Calculated properties

crystal, system, method, remark, result
8-formula-unit anatase TiO2 cell containing 2 La_Ti and 1 oxygen vacancy (V_O), "lowest arrangement found, stress-free, space group P1", HSE06 on r²SCAN+rVV10 geometries, not checked against measurements; the anatase cell is probably only metastable; the anatase cell is partly reconstructed, calculated band gap 4.03 eV
van der Waals stack of two oppositely oriented PtSe2 monolayers in the AbC AcB arrangement, "at -2% biaxial strain, sites lettered from the bottom, anions in capitals", rev-vdW-DF2 with spin-orbit coupling, not checked against measurements, calculated band gap 0.48 eV
P21/c monoclinic phase of HfO2 with Sc dopants at 6.25% of cation sites and charge-neutralizing O vacancies at 1.56% of sites, "clamped to the polar phase's (111) plane at +2% biaxial strain, in its own lowest orientation, one quasi-random Hf30Sc2O63 cell", DFT-PBEsol, not checked against measurements, calculated band gap (counting any defect levels) 3.69 eV
"HfO2, polar orthorhombic phase (Pca21)", "clamped to the polar phase's (111) plane at 0% biaxial strain, in its own lowest orientation", DFT-r2SCAN, not checked against measurements, calculated band gap 4.98 eV
anatase TiO2 with 1 Ta for Ti and 1 N for O in 8 formula units, "lowest arrangement found, stress-free, space group Cm", HSE06 on r²SCAN+rVV10 geometries, not checked against measurements, calculated band gap 2.76 eV
Pbca-phase ZrO2:Si (Si on 6.25% of cation sites) containing uncompensated vacancies on 1.56% of O sites, "stress-free, one quasi-random Zr30Si2O63 cell", DFT-PBEsol, not checked against measurements, calculated band gap (counting any defect levels) 1.75 eV
antipolar orthorhombic Pbca HfO2 with cation fractions of 3.12% yttrium and 3.12% tantalum, "stress-free, one quasi-random Hf30YTaO64 cell", HSE06 on r²SCAN+rVV10 geometries, not checked against measurements, calculated band gap (counting any defect levels) 5.44 eV
"tetragonal (P42/nmc) ZrO2 with Gd on 12.5% of the cation sites, Ge on 6.25% of the cation sites and compensating vacancies on 3.12% of the O sites", "stress-free, one quasi-random Zr26Gd4Ge2O62 cell", DFT-r2SCAN, not checked against measurements; 4f levels left out, calculated band gap (counting any defect levels) 4.30 eV
polar Pca2₁ Hf0.5Zr0.5O2 containing Y on 6.25% of cation sites together with compensating O-site vacancies on 1.56% of O sites, "(001) film at -3% biaxial strain, one quasi-random Hf15Zr15Y2O63 cell", DFT (LDA), not checked against measurements, calculated band gap (counting any defect levels) 3.33 eV
rock salt Al0.67Sc0.33N with Ti on 12.5% of the cation sites and compensating vacancies on 4.17% of the cation sites, "stress-free, one quasi-random Al24Sc16Ti6N48 cell", HSE06 on r²SCAN+rVV10 geometries, this method missed its lab check, calculated band gap (counting any defect levels) 1.19 eV
wurtzite Al0.67Sc0.33N in which Ca replaces 2.08% of the cations and O replaces 2.08% of the anions, "stress-free, one quasi-random Al31Sc16CaN47O cell", DFT-HSE06, this method missed its lab check, calculated band gap (counting any defect levels) 4.66 eV
polar orthorhombic HfO2 with both Si substitution (3.12% of cation sites) and uncompensated O-site vacancies (3.12% of O sites), "stress-free, one quasi-random Hf31SiO62 cell", HSE06 on r²SCAN+rVV10 geometries, not checked against measurements, calculated band gap (counting any defect levels) 2.10 eV
cubic zinc-blende Al0.83Sc0.17N with 33.3% of the cations substituted by Ga, "stress-free, one quasi-random Al24Ga16Sc8N48 cell", HSE06 on r²SCAN+rVV10 geometries, this method missed its lab check, calculated band gap (counting any defect levels) 4.33 eV
tetragonal (P42/nmc) HfO2 with Si on 3.12% of the cation sites, "stress-free, one quasi-random Hf31SiO64 cell", r²SCAN+rVV10, not checked against measurements, calculated band gap (counting any defect levels) 5.14 eV
tetragonal (P42/nmc) HfO2:Pb with Pb at a cation-site fraction of 6.25% and compensating V_O at an O-site fraction of 3.12%, "stress-free, one quasi-random Hf30Pb2O62 cell", DFT-r2SCAN, "not checked against measurements; the tetragonal cell is distorted, and is tetragonal only on average", calculated band gap (counting any defect levels) 3.95 eV
"perovskite SrTiO3:In,Ta (1 In_Ti + 1 Ta_Ti per 4 f.u.)", "lowest arrangement found, stress-free, space group P1", r²SCAN+rVV10, not checked against measurements, calculated band gap 2.79 eV
wurtzite ZnO co-doped with Na (16.7% of cation sites) and Al (16.7% of cation sites), "stress-free, one quasi-random Zn32Na8Al8O48 cell", HSE06 on r²SCAN+rVV10 geometries, this method missed its lab check, calculated band gap (counting any defect levels) 2.25 eV
"perovskite CaTiO3:Al,Ta (1 Al_Ti + 1 Ta_Ti per 8 f.u.)", "lowest arrangement found, stress-free, space group P-1", HSE06 on r²SCAN+rVV10 geometries, not checked against measurements, calculated band gap 3.87 eV
"HfO2:(Lu,Nb) in the polar Pca2₁ phase, on 3.12% and 3.12% of cation sites respectively", "stress-free, one quasi-random Hf30LuNbO64 cell", DFT-HSE06, not checked against measurements, calculated band gap (counting any defect levels) 4.75 eV
"ZnO (wurtzite), Mg content 66.7% of cation sites", "(0001) film at +1% biaxial strain, one quasi-random Mg32Zn16O48 cell, uniform polarization reversal through the layered hexagonal structure", HSE06 on r²SCAN+rVV10 geometries, -, calculated band gap (at the transition state) 4.25 eV
tetragonal (P42/nmc) Hf0.5Zr0.5O2 with Gd on 6.25% of the cation sites and compensating vacancies on 1.56% of the O sites, "clamped to the polar phase's (001) plane at +1% biaxial strain, in its own lowest orientation, one quasi-random Hf15Zr15Gd2O63 cell", DFT-PBEsol, "not checked against measurements; the tetragonal cell is distorted, and is tetragonal only on average; 4f levels left out", calculated band gap (counting any defect levels) 4.05 eV
polar orthorhombic (Pca21) HfO2 with Y on 12.5% of the cation sites and compensating vacancies on 3.12% of the O sites, "stress-free, one quasi-random Hf28Y4O62 cell", r²SCAN+rVV10, not checked against measurements, calculated band gap (counting any defect levels) 4.27 eV
wz-Zn0.67Mg0.33O with 2.08% of the O sites vacant and no compensating defects, "stress-free, one quasi-random Zn32Mg16O47 cell", HSE06 on r²SCAN+rVV10 geometries, this method missed its lab check, calculated band gap (counting any defect levels) 2.93 eV
wurtzite AlN co-doped with Sr (4.17% of cation sites) and Sn (4.17% of cation sites), "stress-free, one quasi-random Al44Sr2Sn2N48 cell", HSE06 on r²SCAN+rVV10 geometries, this method missed its lab check, calculated band gap (counting any defect levels) 4.13 eV